Within r2SCAN+rVV10, Mg$_{2}$Cr$_{2}$S$_{5}$ in Pmc2$_{1}$, orthorhombic is found to have a calculated density of 3.16 g/cm³, an energy above the convex hull of competing phases of 21 meV per atom and an energy of cohesion of 4.28 eV per atom.
Within r2SCANh, KSr2Ni2O6 in C2/c is found to have a calculated bandgap energy of 2.01 eV.
TiH in Fm$\bar{3}$m, cubic was studied in r2SCAN meta-GGA, where its ΔH$_{f}$ equals -0.36 eV per atom.
Within r2SCAN meta-GGA, Sn$_{2}$Si in P$\bar{3}$m1, trigonal is found to have a cell volume per atom of 29.9 Å³/atom.
Cu$_{2}$FeSc$_{3}$O$_{7}$ in R3m, rhombohedral was studied in HSE06 hybrid DFT, where its calculated smallest direct gap equals 2.19 eV, its calculated density equals 4.48 g/cm³ and its energy above the convex hull of competing phases equals 12 meV per atom.
Within r2SCAN meta-GGA, CaIrAl2 in Cmcm is found to have a modulus of elasticity in shear of 43 GPa and a tensile modulus of 106 GPa.
Within HSE06 hybrid DFT, KF3 in I4/mcm is found to have a cell volume per atom of 16.5 Å³/atom.
Within r2SCAN meta-GGA, Cs$_{4}$LiInSn$_{3}$ in P1, triclinic is found to have a calculated bandgap energy of 0.59 eV.
NbFe$_{4}$Al$_{7}$ in P4/mmm, tetragonal was studied in r2SCAN meta-GGA, where its ΔH$_{f}$ equals -0.28 eV per atom.
BaTeO2(SO4) in P21/c was studied in r2SCAN meta-GGA, where its ΔH$_{f}$ equals -1.96 eV per atom.
Ba$_{3}$Mn$_{2}$Cu$_{4}$As$_{2}$Te$_{4}$ in I4/mmm, tetragonal was studied in r2SCAN+rVV10, where its largest site-resolved magnetic moment equals 3.96 Bohr magnetons, its magnetic polarization J equals 0.00 T and its E(lowest non-FM order) − E(FM) equals -427.8 meV per magnetic atom.
Within r2SCAN meta-GGA, Sr3Ta3Ni4 in R-3m is found to have a calculated density of 6.44 g/cm³, an energy above the convex hull of competing phases of 308 meV per atom, an energy of cohesion of 4.69 eV per atom and a total DOS at the Fermi energy of 0.86 per eV per atom.
Within r2SCAN+U+rVV10, GeW$_{2}$O$_{7}$ in Pnma, orthorhombic is found to have a calculated density of 7.69 g/cm³ and an energy above the convex hull of competing phases of 108 meV per atom.
CoSnF$_{7}$ in P2$_{1}$, monoclinic was studied in r2SCAN+U+rVV10, where its calculated density equals 4.86 g/cm³ and its energy above the convex hull of competing phases equals 37 meV per atom.
The (011) surface of MnScZrS4 in Imma was studied in r2SCAN meta-GGA, where its surface energy equals 0.74 J/m^2.
BaPbSn in P2/m, monoclinic was studied in r2SCAN+rVV10, where its bulk modulus B equals 37 GPa.
Fe$_{8}$NiRh$_{7}$ in Pm$\bar{3}$m, cubic was studied in r2SCAN meta-GGA, where its modulus of elasticity in shear equals 63 GPa and its tensile modulus equals 171 GPa.
ScCoNi$_{3}$As$_{4}$ in Pm, monoclinic was studied in r2SCAN+rVV10, where its ΔH$_{f}$ equals -0.51 eV per atom.
Ti$_{3}$N in P4$_{2}$/mnm, tetragonal was studied in r2SCAN meta-GGA, where its cell volume per atom equals 13.9 Å³/atom.
Within r2SCAN meta-GGA, Fe$_{3}$Co$_{3}$Ga$_{2}$ in Amm2, orthorhombic is found to have a modulus of elasticity in shear of 61 GPa and a tensile modulus of 163 GPa.
NiPt in P6$_{3}$/mmc, hexagonal was studied in r2SCAN meta-GGA, where its cell volume per atom equals 13.3 Å³/atom.
MoCrAl$_{2}$Ge$_{2}$ in C2, monoclinic was studied in r2SCAN meta-GGA, where its modulus of elasticity in shear equals 100 GPa and its tensile modulus equals 241 GPa.
BaZnGe$_{3}$ in Pnma, orthorhombic was studied in r2SCAN meta-GGA, where its ΔH$_{f}$ equals -0.39 eV per atom.
Within r2SCAN meta-GGA, YAg$_{3}$PdO$_{4}$ in C2/c, monoclinic is found to have a calculated density of 7.79 g/cm³, an energy above the convex hull of competing phases of 169 meV per atom and an energy of cohesion of 4.30 eV per atom.